amorphous multicomponent oxide with In, Ga and Zn cations in a mole ratio of 4:1:1, Ga atom (bonded to 5 O; 3.42 Å from the defect) at an O vacancy (charge +2; the missing O was bonded to 2 In and 2 Ga; nearest metals Ga at 2.2 Å, In at 2.3 Å, In at 2.5 Å, Ga at 2.8 Å and Zn at 3.3 Å) by r²SCAN (remark: not checked against measurements; a learned potential made the glass; includes a lasting rearrangement of the glass; without the cell's charged background, about 0.2 eV higher per unit of positive charge; with the core hole its sign may differ) → Ga 1s binding energy shift without final-state effects, relative to the Ga average in the defect-free film -0.19 eV, Ga 1s BE shift (initial state only, same atom, defective minus pristine) -0.33 eV
SiH2I2 adsorbed on TiN(111), with a full layer of O in the places of the next N, and H on one O in three, coverage 1.08 per nm², intact by r2SCAN+rVV10 (remark: an idealized termination) → E_def,surf 0.01 eV, ΔE_def of the adsorbate 0.00 eV, adsorbate-slab interaction energy, excluding deformation energies -0.60 eV, E_ads,nl (nonlocal dispersion part of the adsorption energy) -0.38 eV, change in zero-point energy upon adsorption 0.01 eV, maximum adsorbate vibrational wavenumber (harmonic approximation) 2261 cm^-1
amorphous multicomponent oxide with In, Ga and Zn cations in a mole ratio of 1:3:6, O atom (bonded to 1 In, 1 Ga and 2 Zn; to 1 In, 1 Ga and 1 Zn without the defect; 2.71 Å from the defect) at an O vacancy holding one H (charge -1; as H on metal; the missing O was bonded to 1 In, 1 Ga and 2 Zn; nearest metals Ga at 1.9 Å, Zn at 2.0 Å, Zn at 2.3 Å, In at 2.9 Å and Zn at 3.5 Å) by LAK on r2SCAN geometries (remark: such values missed their lab check; a learned potential made the glass; it may ionize in a larger cell; metals trap two of the electrons, and in HSE06 such forms are almost never as stable as charge +1) → electric quadrupole coupling constant C_Q of the O-17 nucleus 4.13 MHz
amorphous multicomponent oxide with In, Ga and Zn cations in a mole ratio of 3:1:1, O atom (bonded to 3 In at 2.07 to 2.15 Å), defect-free, quenched sample 3 by HSE06 on r2SCAN geometries (remark: such values missed their lab check; a learned potential made the glass) → electric quadrupole coupling constant C_Q of the O-17 nucleus 5.38 MHz
diffusion of the interstitial N along the Σ3 (111)[1-10] symmetric tilt grain boundary in CsCl-type RhAl by GGA-PBEsol (remark: not checked against measurements) → E_segr vs the same defect in bulk RhAl (<0 = bound) -1.27 eV
Cl replacing Co at the Σ3 (112)[1-10] symmetrical tilt grain boundary in C1 CoSi₂, one solute atom per 1.04 nm² by r²SCAN (remark: not checked against measurements; the fracture surfaces are metastable; the host has moments that may be an artifact) → change in Griffith work of interfacial separation per solute atom (Rice-Wang, negative if embrittling), solute at the energetically preferred site on either fracture surface -5.16 eV, W_sep(segregated) − W_sep(clean), solute at the lowest-energy site on either fracture surface -0.80 J m-2, solute segregation energy to the free surface of CoSi₂, substitutional bulk reference, most favourable site on either fracture surface (negative favours segregation) -5.69 eV
single Ir atom adsorbed at the B step edge (triangular microfacet) of Ru(0001) by r2SCAN+rVV10 (remark: this method missed its lab check on barriers; the program warned about an electronic state; the slab's magnetism may be an artefact) → upper-terrace diffusion barrier (hopping) 0.604 eV, interlayer hopping barrier Ea, upper step edge → lower terrace 0.471 eV, step-edge (Ehrlich–Schwoebel) barrier for interlayer hopping, descent saddle minus terrace saddle 0.070 eV, push-out barrier for step descent, from the upper edge 0.461 eV, Ehrlich–Schwoebel barrier for exchange (step-descent saddle energy minus terrace saddle energy) 0.061 eV
AlTa₄C₃ MAX phase, r2SCAN structure by r²SCAN → Fermi velocity averaged over the Fermi surface 4.43 ×10⁵ m/s
(0001) facet of LaF₃, ligand transfer F* + AlCl(CH3)2 → Cl* + AlF(CH3)2, which hands Cl to a top La atom (originally bonded to 9 F), 1.33 nm² cell by r2SCAN+rVV10 (remark: the saddle may be that of another motion) → Cl-La separation at the saddle point (bond formed in the reaction) 2.96 Å, Al-F separation at the saddle point (bond formed in the reaction) 1.69 Å, aluminum-chlorine distance in the transition-state geometry, for the bond that breaks 3.63 Å, F-La distance at the transition state, a bond that the reaction breaks, shorter of two 2.48 Å, F-La interatomic distance at the saddle point, longer of two bonds the reaction breaks 5.51 Å, lower bound on the magnitude of the transition-state imaginary frequency 52 cm^-1
gas-phase reaction GeH3(NHMe) → GeH2 + MeNH2 by PBE0-D3(BJ) → magnitude of the imaginary frequency at the transition state 1521 cm^-1, Ge-H distance of the breaking bond at the TS 1.614 Å, Ge-N distance of the breaking bond at the TS 1.996 Å, interatomic distance between nitrogen and hydrogen in the transition state, for the bond that forms 1.485 Å
ZnEt2 adsorbed on fluorinated rutile TiO2(110), with 5.2 terminal F and 5.2 bridging F per nm², coverage 0.87 per nm², reacted: its Zn on 2 F and 1 O, rearranged, and in the adsorbate 1 Zn-C bond opened and 1 Zn-H and 1 C-C bonds formed by r2SCAN+rVV10 (remark: not checked against measurements; depends on the slab's thickness; the surface is metastable, as it has a lower form; other products may be lower) → adsorption energy with surface reaction, referenced to the gas-phase molecule (exothermic negative) -2.82 eV
gaseous CrO(CH3O)(OH)Cl2 by ωB97X-D3(BJ) → μ_tot 3.80 D
gas-phase dissociation SrCp → Sr + Cp by PBE0-D3(BJ)//ωB97X-D3(BJ) (remark: not checked against measurements) → D_0 3.05 eV
rhombohedral Cu₄KAs₂ in R-3m, r2SCAN structure by r2SCAN with spin–orbit coupling + Boltzmann transport with a constant mean free path (remark: not checked against measurements) → transverse Lorentz-force magnetoresistance Δρ/ρ (mean over three axes, B × MFP = 100 T nm) 1.2 %, transverse Lorentz-force magnetoresistance Δρ/ρ (mean over three axes, B × MFP = 1000 T nm) 44 %, ordinary (orbital) longitudinal magnetoresistance averaged over three axes at a field–mean-free-path product of 100 T nm 1.0 %, ordinary (orbital) longitudinal magnetoresistance averaged over three axes at a field–mean-free-path product of 1000 T nm 15 %
bare Cu(111), reaction Hf(OiPr)4 → C12H27HfO4* + H* (by C-H scission; Hf(OiPr)4 = tetraisopropoxohafnium) at a full inhibitor layer of acetylacetone (enol) (bound by Hacac → C5H7O2* + ½ H2; 2.7 per nm²), 1.48 nm² cell, gas at 10 Pa by transition-state theory on rev-vdW-DF2//r2SCAN+rVV10 (remark: not checked against measurements; an unconfirmed saddle; the inhibitors move aside, over an unknown barrier; with estimated vibrations) → base-10 logarithm of the unimolecular rate constant from the adsorbed state in s⁻¹ at 250 °C 3.5
bulk ScF3 in Pm-3m, etch reaction ScF3(s) + C2H6(g) → ScF2(C2H5)(g) + HF(g) by ωB97M-V//r2SCAN+rVV10 (remark: only r2SCAN+rVV10 has a lab check's verdict) → overall reaction energy per atom removed 6.35 eV
amorphous SiO2 with 4.1 OH per nm², carrying the product of O-H* + RuCp2 → O-Ru(C5H5)* + CpH, reaction Ru(C5H5)* + H2 → RuH(C5H5)* + H* (with that H on an atom that held the fragment), 1.45 nm² cell, gas at 10 Pa by transition-state theory on optB88-vdW//r2SCAN+rVV10 (remark: not checked against measurements; one patch of a glass that a learned potential made; the precursor's own reaction is doubtful; the product can fall back, so it assumes a further step that takes 1 s; the slab has a lower form) → log10 of the net rate per site in s⁻¹ at 150 °C, ignoring competing reactions -17.8, log10 of the net rate per site in s⁻¹ at 250 °C, ignoring competing reactions -16.5, log10 of the net rate per site in s⁻¹ at 350 °C, ignoring competing reactions -15.5, log10 of the net rate per site in s⁻¹ at 450 °C, ignoring competing reactions -14.9
bare m-HfO₂(-111) surface, ligand transfer O* + BF3 → O-BF2* + F*, which hands F to a top Hf atom (originally bonded to 6 O), 1.31 nm² cell by transition-state theory on rev-vdW-DF2//r2SCAN+rVV10 (remark: not checked against measurements; a higher saddle may lie on the way; the saddle covers only a later part of the step) → base-10 logarithm of the forward rate constant in s⁻¹ at 150 °C, with the adsorbed state as the initial state 8.8, base-10 logarithm of the forward rate constant in s⁻¹ at 250 °C, with the adsorbed state as the initial state 9.7, base-10 logarithm of the forward rate constant in s⁻¹ at 350 °C, with the adsorbed state as the initial state 10.3
adsorbate-free Ir (111) facet, Cl atom (in AlCl2; bonded to Al) of the adsorbed product of the step AlCl3 → AlCl2* + Cl*, coverage 0.98 per nm² by r2SCAN ΔSCF on r2SCAN+rVV10 geometries (remark: not checked against measurements; the product may have lower forms) → Cl 2p3/2 binding energy shift relative to Cl bonded to Al in gas-phase AlCl₃ (work function of the adsorbate-free surface added) -2.57 eV, Cl 2p3/2 BE shift, initial-state part (adsorbate-free surface WF added, reference: Cl bonded to Al in gas-phase AlCl₃) -0.48 eV, electronic relaxation part of the work-function-corrected chlorine 2p3/2 XPS shift vs. Cl attached to Al in AlCl₃ vapour (Φ of the adsorbate-free surface added) -2.09 eV
zinc blende Ga₀.₇₅Sc₀.₂₅N doped with 4.17% Y on the cation sites, stress-free, one quasi-random Ga34Sc12Y2N48 cell by r²SCAN (remark: not checked against measurements) → a-axis lattice constant 4.625 Å
wurtzite Al0.83Sc0.17N with Gd on 4.17% of the cation sites, stress-free, one quasi-random Al38Sc8Gd2N48 cell, single domain by r2SCAN+rVV10 (remark: this method missed its lab check) → d33 10.7 pm/V, d31 -4.2 pm/V, d15 -3.3 pm/V, thin-film piezoelectric coefficient d33,f along c, substrate-clamped 6.90 pm/V
vertical heterostructure of one InSe monolayer on one polar α-In₂Se₃-type Al₂Te₃ monolayer, 1×1 on 1×1 cells, the polar layer strained to fit, as the polar layer's dipole switches from away from InSe to toward it by r2SCAN+rVV10 (remark: not checked against measurements; rough, as the gap is nearly or fully closed) → change in areal energy density 0.51 meV/Å^2, variation of the out-of-plane electrostatic potential step Δφ (upper vacuum minus lower vacuum) 2.867 V, change in conduction band alignment (CBM of InSe referenced to the polar layer's CBM) -1.429 eV, change in the average electrostatic potential at the InSe atoms relative to that at the polar-layer atoms 1.408 V
Al3Sc in Pm-3m, free-standing 0.65 nm diameter [100] nanowire, 8 atoms per repeat, as Al6Sc2, 300 K, current along the wire by PBEsol on rescaled r2SCAN geometries (remark: not checked against measurements) → Sharvin conductance 3.73 G₀, ballistic conductance normalised to cross-sectional area 0.872 ×10¹⁵ S/m², specific ballistic conductance (G/A) divided by its bulk value 1.49, conductivity ratio σ/σ_bulk assuming equal, constant relaxation times 0.747
a-Al₂O₃ (7.2 OH/nm²), surface O atom (bonded to 2 Al, and to C of the adsorbate; 1.9 Å below the adsorbate-free surface's top heavy atom) beside intact adsorbed CF2, coverage 0.90 per nm² by r2SCAN on r2SCAN+rVV10 geometries (remark: one small patch, and a learned potential made the glass; the surface is metastable, as it has a lower form; at best metastable, as a reacted form is lower; a bond of the surface opens) → ground-state QTAIM charge of O -1.45 e, O Bader charge (core-hole state, incl. hole charge) -0.84 e